amorphous HfO2 with 6.7 OH per nm², surface O atom (bonded to H, and to Si of the adsorbate; accepting an H bond from O, donating an H bond to O; 0.8 Å below the adsorbate-free surface's top heavy atom) beside reacted SiH2 (turned into H3OSi (with OH from the slab, on O)), coverage 0.84 per nm² by r2SCAN+rVV10 (remark: one small patch, and a learned potential made the glass; other products may be lower) -> bond distance R(O–H) 1.01 Å, length of the O-Si bond to the adsorbed species 1.63 Å, r(H···A) as hydrogen-bond acceptor from O–H 1.80 Å, donated H-bond length (H···O) 1.58 Å